Compound; Symmetry; System; Method; Remark; Result
In-Ga-Zn oxide (amorphous, 10:1:1 metal atomic ratio); -; In atom (bonded to 5 O at 2.03 to 2.23 Å), defect-free, quenched sample 4; LAK on r2SCAN geometries; "such values missed their lab check, which had only other elements; a learned potential made the glass"; indium-115 quadrupolar coupling C_Q 81 MHz
gaseous Hf(NMe2)(OMe); -; name: (dimethylamido)(methoxo)hafnium; ωB97M-V//ωB97X-D3(BJ); -; "Hf 6s contribution to the orbital from which the electron is removed in vertical ionisation 64 %; Hf 5d contribution to the orbital from which the electron is removed in vertical ionisation 28 %; fraction of the orbital vacated by vertical ionization not spanned by the occupied free-atom shells 5 %; √⟨r²⟩ of the orbital emptied upon vertical ionization 1.9 Å"
amorphous Al2O3 with 7.2 OH per nm²; -; "Cl atom (bonded to Sn; Cl-Sn 2.39 Å; one of 2 alike) of intact adsorbed SnCl4, coverage 0.90 per nm²"; r2SCAN ΔSCF on r2SCAN+rVV10 geometries; "not checked against measurements; one small patch, and a learned potential made the glass; the surface is metastable, as it has a lower form"; "Cl 2p3/2 core-electron binding energy shift (ΔCEBE) relative to Cl bound to Sn in an isolated SnCl4 molecule -2.40 eV; Cl 2p3/2 CLS in the initial-state approximation, relative to Cl bonded to Sn in isolated SnCl4 molecules -1.40 eV; core-hole screening part of the Cl 2p3/2 CLS relative to Cl bonded to Sn in an isolated SnCl4 molecule -1.00 eV"
indium gallium zinc oxide (InGaZnO4); P2/m, #10; native oxygen interstitial paired with a native oxygen interstitial, Ga and Zn ordered in rows, charge -2, on the O site with 2 Ga at 1.89 to 1.90 Å and 2 Zn at 1.99 to 2.34 Å, atom: Ga with 6 O at 1.85 to 2.25 Å, 1.9 Å from the defect; HSE06 ΔSCF on r2SCAN geometries; such values missed their lab check, which had only other elements; Ga 2p core-level shift relative to the perfect crystal -1.39 eV
Pca2₁ HfO2 with Zr on 50% of cation sites, the dopants filling neighbouring cation planes one after another along a; -; stress-free, Hf16Zr16O64 cell; r2SCAN+rVV10; not checked against measurements; "VRH bulk modulus 221 GPa; VRH shear modulus 116 GPa"
*SiI3CH3 → *CH3 + *SiI3 on the Si-terminated (10-12) facet of TaSi2; -; -; r2SCAN+rVV10//rev-vdW-DF2; not checked against measurements; ΔE of reaction with adsorbates at infinite separation -0.91 eV
hydroxylated (-111) face of monoclinic-phase HfO2 with singly coordinated OH at 2.3 nm⁻² and bridging OH at 2.3 nm⁻²; -; band of the antisymmetric deformation of CH3 bonded to Si (6 modes per cell) at the reacting site after the step O-H* + SiMe3(NMe2) → O-SiMe3* + HNMe2, 1.3 nm² cell; PBEsol; "not checked against measurements; the product may have lower forms"; absolute IR intensity A per cell (E-field perpendicular to the surface) 11 km/mol
the aqueous cleavage of the Si-O bond of SiH3-OSiH3 (a cluster model of hydrogen silsesquioxane) by acid hydrolysis with H3O⁺; -; 3 further explicit waters, etchant at 1 mol/L, associative path; LC-ωPBE-D3(BJ)/SMD//B3LYP-D4; "this method missed its lab check; probably too high, as the hydronium must stay beside the bond"; "reactant-complex free energy at 25 °C, referenced to the free reactants 36.6 kJ/mol; ΔG(INT1, adduct) at 25 °C relative to separated reactants 73.8 kJ/mol; relative Gibbs energy of TS2 (hydrogen transfer, 25 °C, separated reactants as zero) 71.8 kJ/mol; G_rel of intermediate 2 (adduct, 25 °C, reference: reactants at infinite separation) 69.6 kJ/mol; TS3 free energy vs. free reactants (H transfer with Si-O bond rupture, 25 °C) 71.6 kJ/mol; ΔGPC relative to isolated reactants (T = 25 °C) 50.9 kJ/mol"
clean TiN(100) surface; -; inhibitor layer of methanesulfonic acid (bound by MeSO3H → CH3SO3* + ½ H2), 1.78 nm² cell; r2SCAN+rVV10; this method missed its lab check on layers' densities and losses; "reaction energy per molecule for raising the grafting density from 3.9 to 4.5 nm⁻² -2.84 eV; reaction energy per molecule for raising the grafting density from 4.5 to 5 nm⁻² -2.83 eV; reaction energy per molecule for raising the grafting density from 5 to 5.6 nm⁻² -2.88 eV"
decomposition of adsorbed Mo(HCl)(NH2)Cl2 to adsorbed Mo(NH2)Cl2 and HCl over the Mo/N-terminated (001) surface of β-Mo2N; -; -; harmonic transition-state theory on rev-vdW-DF2; "this method missed its lab check on barriers; the barrier may be far too high, as the path may not begin at the reactant's lowest pose; further bonds break past the saddle"; "log₁₀ of the forward rate constant kf (s⁻¹) at 200 °C 6.5; log₁₀ of the forward rate constant kf (s⁻¹) at 300 °C 7.6; log₁₀ of the forward rate constant kf (s⁻¹) at 400 °C 8.3; log10 kb (s⁻¹ per site, unit coverages) at 300 °C 7.6"
sinoite (disilicon dinitride oxide); -; zinc interstitial; G₀W₀@r2SCAN + r2SCAN relaxation energies; "a lower state may be missing; an unsure finite-size correction; the host's gap may be too narrow; not converged with the cell's size; not checked against measurements"; double donor level (+/2+) above Ev 3.58 eV
otherwise H-covered 4H-SiC(000-1); -; "reaction C2H4(g) → C2H4* (addition to dangling bonds; one C atom bonds to each site) at two neighbouring top atoms (bare C and bare C), 0.98 nm² cell"; RPBE//r2SCAN+rVV10; "r2SCAN+rVV10 missed its lab check on barriers; a spin crossing wasn't calculated; its electronic state is in doubt"; "saddle-point energy relative to the separated reactants 0.33 eV; energy barrier of the reverse step 3.19 eV"